Task: estimate the r2SCAN+rVV10 result for the reaction Zr-O + HBr → Zr-Br + H-O of one molecule with one Zr-O bond in non-crystalline Zr2Al2O7 (one representative 2.11 Å bond, the attacked zirconium having 7 O neighbours and the leaving O having 1 Al and 2 Zr neighbours at 107° and 115° from the bond, in the reacted configuration) (remark: a learned potential made the glass; other bonds change too; the molecule falls apart with no barrier; the attacked bond doesn't fully break).
Answer: Bader charge on the attacked Zr atom 2.60 e, Bader charge on the leaving O atom -1.50 e, net Bader charge on the reacting molecule's Br -0.65 e and AIM charge on the hydrogen atom being transferred 0.64 e

Q: What does r2SCAN+rVV10 give for the reaction Zr-O + HBr → Zr-Br + H-O of one molecule with one Zr-O bond in non-crystalline ZrO2 (before the molecule approaches to attack Zr with 6 O neighbours, at one 1.96 Å bond chosen for a low-lying transition state, the departing O joined to 2 Zr at 146° to the bond) (remark: a learned potential made the glass)?
A: The Bader charge on the attacked Zr atom is 2.64 e and the Bader charge on the leaving O atom is -1.28 e.